DFT results

## bare ($\bar{1}$11) surface of monoclinic HfO$_2$, Cl atom (bonded to Ti) of intact adsorbed TiCl4, adsorbed at a surface density of 0.76 × 10¹⁴ per cm²
r²SCAN ΔSCF on r²SCAN+rVV10 geometries results
remark: not checked against measurements
chemical shift ΔE$_b$ of the chlorine 2p3/2 binding energy relative to chlorine bonded to titanium in TiCl$_4$ vapour: -1.69 eV
initial-state term of ΔE$_B$(Cl 2p3/2) relative to Cl attached to Ti in TiCl$_4$ gas: -0.52 eV
screening term in ΔE$_B$(Cl 2p3/2) relative to Ti-bound Cl in TiCl$_4$(g): -1.17 eV

## isolated neutral Ge–Cd atom pair, lowest state found, φ defined by V(r) = (Z_1Z_2e²/4πε_0r)φ(r)
scalar-relativistic r²SCAN results
remark: not checked against measurements; the basis may hold a barely bound electron too tightly
Coulomb screening function at an internuclear distance of 0.35 Å: 0.100

## OH-terminated SiO$_2$(101) (α-cristobalite, single silanols, 4.9 OH nm⁻²), etch step (*O)3SiF + CH3F(g) → (*O)2SiF2 + *OCH3 (CH3F breaking the Si-O back bond), A$_{cell}$ = 1.63 nm²
r²SCAN+rVV10 results
remark: charges from the smooth valence density
transition-state Bader charge summed over all atoms of the incoming gas: -0.13 e
q$_{Bader}$ summed over the atoms from the gas (adsorbed product state): -0.25 e

## the aqueous cleavage of the Ga-O bond of Ga(OH)F(H2O)-OGa(OH)2(H2O) (a cluster model of Ga2O3) by H2O2 (keeping its O-O bond), 3 further explicit waters, etchant at 1 mol/L, an alternative to the lowest path found, a path on which the metal first binds the new group
r²SCAN-D4/SMD//B3LYP-D4 results
remark: this method missed its lab check; the metal has fewer neighbors than in many solids, so may react far more easily than its film; the metal may hold too few waters; ωB97M-V's barriers on metals are below measured ones; forms with a further bridge, which can be much lower, were left out
ΔG‡ at 25 °C (maximum rise in G from the reactants or any prior minimum): 39.8 kJ mol⁻¹

## (100) face of β-ZrF$_4$, reaction ZrH3* + F* + SiH4(g) → ZrH4* + SiH3F(g) at a top Zr atom (originally bonded to 6 F), 1.54 nm² slab cell
RPBE//r²SCAN+rVV10 results
remark: not checked against measurements
ligand uptake energy (negative = exothermic): 1.06 eV

## an In vacancy with added 2 H near the interface of amorphous HfO2 on amorphous In3GaZn2O8, 3.2 Å into the amorphous In3GaZn2O8 from interface 1
HISS results
remark: one site in one model; includes a wider rearrangement of the stack; not checked against measurements
binding energy of 2 H relative to free atoms (positive = bound), in charge state 0 before and after: 8.58 eV

## Ag_ad on free-standing ML h-BN
rev-vdW-DF2 results
remark: the conduction band edge is a weakly bound state; such values missed their lab check
(+/0) CTL below the CBM: 4.24 eV
(0/-) CTL below the CBM: 0.74 eV

## surface-fluorinated rutile-type SnO$_2$(110) with an areal F density of 9.3 nm⁻², ligand transfer F* + SiCl4 → Cl* + SiFCl3, which hands Cl to a top Sn atom (originally bonded to 5 O and 1 F), 1.29 nm² slab cell
transition-state theory on r²SCAN+rVV10 results
remark: this method missed its lab check on barriers; sensitive to the slab's thickness
log10 of the reaction rate per free site (s⁻¹) from the gas at 1 Torr and 150 °C: -8.3
log10 of the reaction rate per free site (s⁻¹) from the gas at 1 Torr and 250 °C: -6.5
log10 of the reaction rate per free site (s⁻¹) from the gas at 1 Torr and 350 °C: -5.3
base-10 logarithm of the forward rate constant in s⁻¹ at 150 °C, with the adsorbed state as the initial state: -2.0
base-10 logarithm of the forward rate constant in s⁻¹ at 250 °C, with the adsorbed state as the initial state: 0.6
base-10 logarithm of the forward rate constant in s⁻¹ at 350 °C, with the adsorbed state as the initial state: 2.4

## Si2 Ta1 (space group P6$_2$22, hexagonal), Sn on Si's site at the stacking fault on (0001), rigid-body shift (1/6)[2$\bar{1}$$\bar{1}$0]
DFT (r2SCAN) results
remark: not checked against measurements
E$_{seg}$ at the site nearest the fault plane, negative for binding: -0.147 eV
E$_{seg}$ at the most stable site near the fault, negative for binding: -0.333 eV
change in fault energy per 1% of sites, estimated for a dilute random solid solution: 0.7 mJ/m²

## Σ3 (110) twist grain boundary in rock-salt HfN
DFT (r2SCAN) results
nearest-neighbor Hf-Hf distance: 3.08 angstrom
shortest Hf-N distance: 2.10 angstrom
nearest-neighbor N-N distance: 3.00 angstrom

## 4H-SiC, substitutional phosphorus on the carbon site neighboring a carbon vacancy, 4H polytype, charge 0, spin 1/2, on the hexagonal site of C and the quasi-cubic site of C, about Cs symmetry, nucleus: C with 4 Si at 1.86 to 1.90 Å, 1.9 Å from the atom with the most spin, mean of 2 alike
DD-PBE0 on HSE06 geometries results
remark: this charge is never the stable one
¹³C isotropic hyperfine parameter a$_{iso}$: 4.91 MHz
anisotropic ¹³C HFC A$_{aniso}$ (A∥ = A$_{iso}$ + 2A_aniso): 1.66 MHz
net unpaired spin inside the atomic Voronoi polyhedron: 0.015 electrons

## C (space group Fd-3m), vacancy of C next to interstitial H, charge -1, spin 1, about C3v symmetry, nucleus: C with 4 C at 1.53 to 1.54 Å, 2.43 Å from the atom with the most spin, mean of 3 alike
hybrid DFT (HSE06) results
¹³C isotropic hyperfine parameter a$_{iso}$: 13.1 MHz
anisotropic ¹³C HFC A$_{aniso}$ (A∥ = A$_{iso}$ + 2A_aniso): 1.82 MHz
net unpaired spin inside the atomic Voronoi polyhedron: 0.027 electrons
s contribution to the site's PAW-sphere spin magnetisation: 0.004 electrons
PAW-sphere p spin population of the atom: 0.017 electrons